* Sc-doped wurtzite GaN with Sc on 8.33% of cation sites, stress-free, one quasi-random Ga44Sc4N48 cell, single domain: r²SCAN (remark: not checked against measurements) elastic constant C11 336 GPa, elastic constant C12 134 GPa, elastic constant C13 105 GPa, elastic constant C33 350 GPa, elastic constant C44 91 GPa
* polar orthorhombic (Pca21) ZrO2 with Ba on 3.12% of the cation sites and compensating vacancies on 1.56% of the O sites, (111) film at 0% biaxial strain, one quasi-random Zr31BaO63 cell, single domain, axis 1 the long one and 3 along the polarization as counted from fluorite: r²SCAN (remark: not checked against measurements) elastic constant C11 335 GPa, elastic constant C22 350 GPa, elastic constant C33 356 GPa, elastic constant C23 116 GPa, elastic constant C13 98 GPa, elastic constant C12 124 GPa
* HfO₂:Er (Pca2₁, 6.25% cation-site substitution, 1.56% of O sites vacant for charge balance), (001) film at -2% biaxial strain, one quasi-random Hf30Er2O63 cell, single domain, axis 1 the long one and 3 along the polarization as counted from fluorite: GGA-PBEsol (remark: not checked against measurements) elastic constant C11 433 GPa, elastic constant C22 390 GPa, elastic constant C33 411 GPa, elastic constant C23 147 GPa, elastic constant C13 143 GPa, elastic constant C12 195 GPa
* In/Ta co-substituted Pca2₁ Hf₀.₅Zr₀.₅O₂ (In on 6.25% of cation sites, Ta on 6.25% of cation sites), stress-free, one quasi-random Hf14Zr14In2Ta2O64 cell, single domain, axis 1 the long one and 3 along the polarization as counted from fluorite: LDA (remark: not checked against measurements) elastic constant C11 398 GPa, elastic constant C22 399 GPa, elastic constant C33 381 GPa, elastic constant C23 137 GPa, elastic constant C13 126 GPa, elastic constant C12 164 GPa
* Sc-doped wurtzite GaN with Sc on 8.33% of cation sites, (0001) film at -1% biaxial strain, one quasi-random Ga44Sc4N48 cell, single domain: LDA (remark: not checked against measurements) elastic constant C11 354 GPa, elastic constant C12 154 GPa, elastic constant C13 117 GPa, elastic constant C33 380 GPa, elastic constant C44 86 GPa
* polar orthorhombic (Pca21) HfO₂ with Ce on 12.5% of the cation sites, (001) film at 0% biaxial strain, one quasi-random Hf28Ce4O64 cell, single domain, axis 1 the long one and 3 along the polarization as counted from fluorite: r²SCAN (remark: not checked against measurements) elastic constant C11 351 GPa, elastic constant C22 395 GPa, elastic constant C33 391 GPa, elastic constant C23 137 GPa, elastic constant C13 112 GPa, elastic constant C12 141 GPa
* In-doped wurtzite Al₀.₈₃Sc₀.₁₇N with In on 12.5% of cation sites, stress-free, one quasi-random Al34Sc8In6N48 cell, single domain: LDA (remark: not checked against measurements) elastic constant C11 319 GPa, elastic constant C12 146 GPa, elastic constant C13 127 GPa, elastic constant C33 270 GPa, elastic constant C44 92 GPa
* Mg-doped wurtzite ZnO with Mg on 58.3% of cation sites, stress-free, one quasi-random Mg28Zn20O48 cell, single domain: GGA-PBEsol (remark: not checked against measurements) elastic constant C11 194 GPa, elastic constant C12 109 GPa, elastic constant C13 98 GPa, elastic constant C33 166 GPa, elastic constant C44 45 GPa
* Sc-doped wurtzite AlN with Sc on 25% of cation sites, (0001) film at +1% biaxial strain, one quasi-random Al36Sc12N48 cell, single domain: LDA (remark: not checked against measurements) elastic constant C11 319 GPa, elastic constant C12 149 GPa, elastic constant C13 135 GPa, elastic constant C33 203 GPa, elastic constant C44 111 GPa
* Ca and Hf co-doped wurtzite GaN (12.5% and 12.5% of cation sites, respectively), stress-free, one quasi-random Ga36Ca6Hf6N48 cell, single domain: r2SCAN+rVV10 (remark: not checked against measurements) elastic constant C11 271 GPa, elastic constant C12 132 GPa, elastic constant C13 111 GPa, elastic constant C33 251 GPa, elastic constant C44 74 GPa
* polar orthorhombic (Pca2_1) Hf₀.₅Zr₀.₅O₂, Al on 6.25% of cation sites, compensating O vacancies on 1.56% of O sites, uncompensated O vacancies on 1.56% of O sites, stress-free, one quasi-random Hf15Zr15Al2O62 cell, single domain, axis 1 the long one and 3 along the polarization as counted from fluorite: r2SCAN+rVV10 (remark: not checked against measurements) elastic constant C11 332 GPa, elastic constant C22 386 GPa, elastic constant C33 382 GPa, elastic constant C23 129 GPa, elastic constant C13 96 GPa, elastic constant C12 134 GPa
* HfO₂:Gd (Pca2₁, 6.25% cation-site substitution, 1.56% of O sites vacant for charge balance), (111) film at -1% biaxial strain, one quasi-random Hf30Gd2O63 cell, single domain, axis 1 the long one and 3 along the polarization as counted from fluorite: r2SCAN+rVV10 (remark: not checked against measurements) elastic constant C11 409 GPa, elastic constant C22 401 GPa, elastic constant C33 393 GPa, elastic constant C23 135 GPa, elastic constant C13 130 GPa, elastic constant C12 166 GPa